BaCuSb (barium copper antimonide) (P63/mmc), CB electrons
functional: r2SCAN + SOC
remark: The undoped crystal's own electrons and holes change the coefficient by 10 μV/K or more up to 10²⁰ per cm³ at 300 K, up to 10²⁰ at 600 K and up to 10²¹ at 900 K, and the second set's often at heavier doping and lower temperature too. Those values, of which some even have their sign reversed, hang on the overlap, and on giving electrons and holes the same relaxation time. r2SCAN can close a real gap. HSE06 gives these bands no gap
S (300 K, doping 1e+18 cm⁻³): -16 μV K⁻¹
S (300 K, doping 1e+19 cm⁻³): -19 μV K⁻¹
S (300 K, doping 1e+20 cm⁻³): -38 μV K⁻¹
S (300 K, doping 1e+21 cm⁻³): -44 μV K⁻¹

Zn2GeSiP4 (I-4), temperature: 600 K
functional: r2SCAN
intragranular κ_lat along the a axis (grain size 100 nm): 5.1 W/m·K
κ_L ∥ b (within one 100 nm grain): 5.1 W/m·K
phonon thermal conductivity in the c direction inside one 100 nm grain: 4.7 W/m·K

MgZnSe2 (magnesium zinc selenide) (Cm), temperature: 300 K
functional: r2SCAN+rVV10
cubic-to-harmonic force ratio in percent at classical thermal displacements: 22
Γ_4ph as a percentage of Γ_total for heat-carrying phonons: 15
100 × κ_C/(κ_P + κ_C): 1

bcc Cr, temperature: 300 K
functional: r2SCAN
lattice thermal conductivity (k_L): 290 W/m·K
phonon thermal conductivity of the isotopically pure crystal: 650 W/m·K
phonon thermal conductivity for a grain size of 100 nm: 91 W/m·K
phonon thermal diffusivity: 100 mm²/s
heat capacity at constant volume (C_v): 2.86 MJ/(m³ K)
heat-capacity-weighted anharmonic phonon linewidth as a percentage of frequency: 0.056
experiment: thermal conductivity = 93.7 W/(m K) (300 K)

Na2Tl2B10O17 (C2/c)
functional: r2SCAN
average on-site IFC (Na): 49 N/m
average on-site IFC (Tl): 26 N/m
average on-site IFC (B): 613 N/m
average on-site IFC (O): 438 N/m

Cs2NaHoCl6 (Fm-3m), holes
functional: r2SCAN + SOC
S (900 K, doping 1e+18 cm⁻³): 832 μV K⁻¹
S (900 K, doping 1e+19 cm⁻³): 633 μV K⁻¹
S (900 K, doping 1e+20 cm⁻³): 435 μV K⁻¹
S (900 K, doping 1e+21 cm⁻³): 237 μV K⁻¹

AgHfVO5 (silver hafnium vanadium oxide) (C2/c), CB electrons
functional: HSE06 + SOC
S (300 K, doping 1e+18 cm⁻³): -573 μV K⁻¹
S (300 K, doping 1e+19 cm⁻³): -378 μV K⁻¹
S (300 K, doping 1e+20 cm⁻³): -202 μV K⁻¹
S (300 K, doping 1e+21 cm⁻³): -81 μV K⁻¹

Bi3InS6 (bismuth indium sulfide) (Cmc21)
functional: r2SCAN and r2SCAN+rVV10
remark: signs depend on the cell's orientation
lattice-mediated part of the Pockels coefficient r42: -12.7 pm/V
lattice-mediated part of the Pockels coefficient r51: -8.39 pm/V
lattice-mediated part of the Pockels coefficient r33: 7.10 pm/V
lattice-mediated part of the Pockels coefficient r13: -7.10 pm/V
lattice-mediated part of the Pockels coefficient r23: -4.38 pm/V

PrTeCl (P4/nmm)
functional: r2SCAN and r2SCAN+rVV10
static relative permittivity: 16

Li2CdSnS4 (lithium cadmium tin sulfide) (Pmn21)
functional: r2SCAN
max. longitudinal piezo coefficient e: 0.35 C/m2
effective d_33 along the optimum direction: 7.8 pC/N
largest shear piezoelectric strain coefficient: 13.1 pC/N
hydrostatic charge coefficient d_h (absolute value): 0.7 pC/N
largest longitudinal piezoelectric voltage constant: 106 mV m/N
(k_t²)_max: 2.4 %

NaGdSe2 (sodium gadolinium selenide) (R-3m), temperature: 600 K
functional: r2SCAN+rVV10
median phonon mean free path for heat conduction: 9.5 nm
median speed of heat-carrying phonons: 1.8 km/s
median lifetime of heat-carrying phonons: 5.5 ps

La4N2S3 (C2/m), CB electrons
functional: HSE06 + SOC
S (300 K, doping 1e+18 cm⁻³): -553 μV K⁻¹
S (300 K, doping 1e+19 cm⁻³): -356 μV K⁻¹
S (300 K, doping 1e+20 cm⁻³): -170 μV K⁻¹
S (300 K, doping 1e+21 cm⁻³): -27 μV K⁻¹

K3PtH5 (potassium platinum hydride) (P4/mbm), p-type carriers
functional: r2SCAN + SOC
S (900 K, doping 1e+18 cm⁻³): 815 μV K⁻¹
S (900 K, doping 1e+19 cm⁻³): 617 μV K⁻¹
S (900 K, doping 1e+20 cm⁻³): 420 μV K⁻¹
S (900 K, doping 1e+21 cm⁻³): 233 μV K⁻¹

ZnIn2Se2S2 (P1), temperature: 300 K
functional: r2SCAN+rVV10
lattice thermal conductivity along the a axis: 5.1 W/m·K
lattice thermal conductivity along the b axis: 5.9 W/m·K
lattice thermal conductivity along [001]: 6.7 W/m·K

BaCaSiO4 (P21/m)
functional: r2SCAN
remark: has imaginary modes; without LO-TO splitting
top zone-centre optical mode: 943 cm-1

CaScAlSiO6 (C2)
functional: r2SCAN
rms vibrational amplitude of Al in the a direction at 298 K: 0.062 Å
r.m.s. amplitude of vibration of aluminum parallel to the b axis at 298 K: 0.069 Å
√⟨u_c²⟩ of Al at 298 K: 0.064 Å
rms vibrational amplitude of Si in the a direction at 298 K: 0.060 Å
r.m.s. amplitude of vibration of silicon parallel to the b axis at 298 K: 0.064 Å
√⟨u_c²⟩ of Si at 298 K: 0.061 Å

Cu(IO3)(OH) (Pnma)
functional: r2SCAN+rVV10
remark: without LO-TO splitting
top zone-centre optical mode: 3382 cm-1

CuNb(PO4)2 (P21/m), temperature: 300 K
functional: r2SCAN
median phonon mean free path for heat conduction: 27 nm
median speed of heat-carrying phonons: 2.6 km/s
median lifetime of heat-carrying phonons: 9.5 ps

Ag2GeO3 (P212121)
functional: r2SCAN
static relative permittivity: 10

BaSb2O6 (P-31m), holes
functional: HSE06 + SOC
S (900 K, doping 1e+18 cm⁻³): 896 μV K⁻¹
S (900 K, doping 1e+19 cm⁻³): 698 μV K⁻¹
S (900 K, doping 1e+20 cm⁻³): 500 μV K⁻¹
S (900 K, doping 1e+21 cm⁻³): 301 μV K⁻¹

In4AsP3 (P-43m), indium 3d core state, reference: indium, in space group 139
functional: r2SCAN
core-level-to-VBM binding energy difference: 443.84 eV
XPS binding energy shift: -0.06 eV
core-level binding energy shift due to initial-state effects: -0.65 eV
screening contribution to ΔE_B: 0.59 eV

spinel Ni2GeO4, temperature: 600 K
functional: r2SCAN+U
cubic-to-harmonic force ratio in percent at classical thermal displacements: 22
Γ_4ph as a percentage of Γ_total for heat-carrying phonons: 7
100 × κ_C/(κ_P + κ_C): 4

Cs2AgCl3 (cesium silver chloride) (Pnma)
functional: r2SCAN+rVV10
energy above the convex hull: 6 meV per atom
cohesive energy (E_coh): 3.23 eV per atom
crystal density: 3.94 g cm⁻³

Ba7Br2Cl12 (P-6)
functional: r2SCAN+rVV10
average Ba vibrational frequency ω_av: 85 cm-1
average Br vibrational frequency ω_av: 57 cm-1
average Cl vibrational frequency ω_av: 154 cm-1

HfZr3O8 (hafnium zirconium oxide) (I-42m)
functional: r2SCAN
main Raman peak position: 303 cm-1
percent of the area under the Raman spectrum due to the strongest band: 53
absolute Raman scattering efficiency of the strongest line: 350 ×10⁻⁹ per cm per sr
summed Raman efficiency ΣS_i (all peaks): 660 ×10⁻⁹ per cm per sr
average electronic contribution to the dielectric constant: 4.99

Mg3VO4 (Cmmm)
functional: r2SCAN+U
theoretical minimum vertical gap between the valence and conduction bands: 2.72 eV

Ba3Sc2MoO9 (P-3m1), holes
functional: HSE06 + SOC
(S²σ/τ)_max at T = 300 K: 26 ×10¹⁰ W/(m K² s)
(S²σ/τ)_max at T = 600 K: 46 ×10¹⁰ W/(m K² s)
(S²σ/τ)_max at T = 900 K: 56 ×10¹⁰ W/(m K² s)

YCuMgSe3 (yttrium copper magnesium selenide) (P21/m)
functional: r2SCAN
vibrational Helmholtz energy A_vib at 50 K: 27 meV per atom
vibrational Helmholtz energy A_vib at 100 K: 22 meV per atom
vibrational Helmholtz energy A_vib at 200 K: 1 meV per atom
vibrational Helmholtz energy A_vib at 298 K: -32 meV per atom
vibrational Helmholtz energy A_vib at 600 K: -175 meV per atom
vibrational Helmholtz energy A_vib at 1000 K: -425 meV per atom

Ti3Ni4Bi2Sb2 (titanium nickel bismuth antimonide) (I-42m), CB electrons
functional: HSE06 + SOC
(S²σ/τ)_max at T = 300 K: 11 ×10¹⁰ W/(m K² s)
(S²σ/τ)_max at T = 600 K: 33 ×10¹⁰ W/(m K² s)
(S²σ/τ)_max at T = 900 K: 58 ×10¹⁰ W/(m K² s)

In3AlSb4 (indium aluminum antimonide) (I-42m), CB electrons
functional: r2SCAN + SOC
remark: The undoped crystal's own electrons and holes change the coefficient by 10 μV/K or more up to 10¹⁸ per cm³ at 900 K, and the second set's often at heavier doping and lower temperature too. Those values hang on the gap, and on giving electrons and holes the same relaxation time. r2SCAN usually makes a gap too narrow. HSE06 gives these bands a gap of 0.64 eV
S (900 K, doping 1e+18 cm⁻³): -259 μV K⁻¹
S (900 K, doping 1e+19 cm⁻³): -228 μV K⁻¹
S (900 K, doping 1e+20 cm⁻³): -169 μV K⁻¹

Ag2ScAlTe4 (I-4)
functional: r2SCAN
ordinary refractive index: 2.779
n_c: 2.773

Pt3Ge2 (platinum germanide) (Pnma)
functional: r2SCAN
average on-site IFC (Pt): 139 N/m
average on-site IFC (Ge): 132 N/m